At the SevenNet-l3i5 (machine-learned potential) level, a nanosheet of Mo₄Te₃SSe₄ shows a mixing energy relative to isostructural MoSSe and MoTeSe sheets of 18.37 meV/atom.